a-InGaZnO4 obtained at a quenching rate of 3 K ps⁻¹, O atom (bonded to 2 Ga and 1 Zn at 1.81 to 1.94 Å), undefected host, quenched structure no. 2 by HSE06 on r2SCAN geometries (remark: such values missed their lab check; a learned potential made the glass) → electric quadrupole coupling constant C_Q of the O-17 nucleus 5.80 MHz